rhombohedral perovskite LaGaO₃ by TPSSh -> calculated band gap 4.88 eV [expt.: LaGaO3 (orthorhombic perovskite, Pnma): band gap = 4.4 eV]
ordered Ga₀.₄Al₀.₆As (space group Cm), uniaxial [100] strain of -2.4% by vdW-DF3-opt1 -> calculated band gap 1.04 eV
ordered Zr₀.₂₅Ti₀.₅Hf₀.₂₅O₂ (space group Cmmm), in the ZrTi₂GeO₈ lattice by PBEsol0 -> calculated band gap 4.66 eV
Co₉Cu₂Pd (space group Immm) by r²SCAN -> calculated band gap 0.00 eV